Calculated properties

Calculations on interstitial Cr in cubic BAs (F-43m) (in the lowest form on its migration path) with r2SCAN (remark: not checked against measurements) yield an isotropic elastic dipole in charge state +1 with the Fermi level at the VBM (positive for lattice expansion) of 13.1 eV.
Calculations on aluminum and yttrium co-doped monoclinic HfO2 (P21/c) on 3.12% and 3.12% of cation sites respectively, with 1.56% of O sites vacant for charge compensation (σ = 0, single SQS configuration, Hf30AlYO63) with LDA (remark: not checked against measurements) yield an energy above the polar orthorhombic phase (Pca2_1) of -49.0 meV per formula unit.
With r2SCAN, we obtain for N on P's site next to O on P's site in zinc-blende GaP (F-43m) (charge 0, Cs symmetry, local vibrational mode: the 2nd highest of 5) a harmonic ¹⁴N → ¹⁵N isotope shift for the defect N atom of -14.9 cm^-1.
With RPBE//rev-vdW-DF2, we obtain for the conversion of adsorbed CH3C(O)CHC(CH2)O and adsorbed oxygen into adsorbed CH2C(O)CHC(CH2)O and adsorbed OH on Rh(100) (remark: a lower path, on which other bonds change too, may exist) a ΔE‡ from the separately adsorbed reactants of 0.70 eV.
With PBEsol on r2SCAN geometries, we obtain for Sb diffusing by the vacancy mechanism in NNb2 (P-31m) (substituting for Nb, as a complex with a vacant Nb site) (remark: not checked against measurements; the host rearranges differently round the pair and the lone vacancy) a solute–vacancy binding energy (positive = attractive) of 1.37 eV.
Calculations on the reaction OH* + N2H4 → NHNH2* + H2O (surface group's replacement) on hydroxylated bixbyite Y2O3(111), with 3.1 bridging OH per nm² (1.94 nm² cell) with r2SCAN+rVV10 (remark: not checked against measurements) yield an adsorption energy prior to reaction (negative values indicate binding) of -1.29 eV, a reaction energy after byproduct desorption, relative to the separated reactants of 0.35 eV, a reaction energy from separated reactants to separated products at the most favorable site found of 0.23 eV, an energy of reaction with all products still adsorbed, relative to the isolated reactants of -0.48 eV and an energy of desorption of the volatile reaction product of 0.83 eV.
Calculations on the gas-phase dissociation InCl2(hmds) → InCl(hmds) + Cl (hmds: bis(trimethylsilyl)amido) with ωB97M-V//ωB97X-D3(BJ) (remark: not checked against measurements) yield a dissociation energy at 0 K of 3.91 eV.
With LDA, we obtain for Eu-doped antipolar orthorhombic Pbca ZrO2 with 6.25% Eu on the cation sites and 1.56% charge-compensating O vacancies on the O sites (σ = 0, single SQS configuration, Zr30Eu2O63) (remark: not checked against measurements) a shortest pseudocubic lattice parameter of 5.008 Å, a pseudocubic lattice parameter bpc, with apc ≤ bpc ≤ cpc of 5.064 Å and a length of the longest pseudocubic cell edge of 5.226 Å.
With r2SCAN+rVV10 on rev-vdW-DF2 geometries, we obtain for an ordered monolayer of the sulfonic acid C6H6O3S (R-SO3H → RSO3* + ½ H2, R = phenyl) on bare NiAl(110) surface (3.46 molecules/nm², 2 per cell) (remark: this kind of calculation missed its lab check; such changes were mostly too negative) a work function change upon coating of -1.38 eV.
With G0W0@ωB97X-D3(BJ)//ωB97X-D3(BJ), we obtain for gaseous Si(iPr)Cl2 (name: dichloro(isopropyl)silicon) (remark: not checked against measurements) an ionization energy of occupied level 13, counted from the highest, degenerate levels grouped of 14.7 eV, an ionization energy of occupied level 14, counted from the highest, degenerate levels grouped of 15.3 eV, an ionization energy of occupied level 15, counted from the highest, degenerate levels grouped of 15.9 eV, an ionization energy of occupied level 16, counted from the highest, degenerate levels grouped of 16.9 eV, an ionization energy of occupied level 17, counted from the highest, degenerate levels grouped of 17.2 eV and an ionization energy of occupied level 18, counted from the highest, degenerate levels grouped of 19.9 eV.
With r2SCAN, we obtain for He trapped at a vacancy of Si in IrSi (Pnma) (He next to 6 Ir and 2 Si) a q_Bader(He) of -0.07 e and a Bader atomic volume of helium of 5.2 Å^3.
With r2SCAN+rVV10, we obtain for the reaction Al-N-H* + TiCl4 → Al-N-TiCl3* + HCl (next cycle's ligand exchange; following N-H* + AlMe3 → N-AlMe2* + CH4 and then N-AlMe2* + NH3 → N-AlMe(NH2)* + CH4 and then N-AlMe(NH2)* + NH3 → N-Al(NH2)2* + CH4; the grafted Al is bonded to one N and two NH2 of the surface) on (0001) face of β-Si3N4 bearing 6.0 NH2 and 6.0 NH per 100 Å² (lateral cell size 1.50 nm²) a ZPE correction to the activation energy relative to the adsorbed state of -0.01 eV, a ZPE contribution to the barrier height measured from the separated reactants of 0.05 eV, a zero-point energy correction to the adsorption energy before reaction of 0.06 eV and a ZPE(separated products) − ZPE(separated reactants) of -0.14 eV.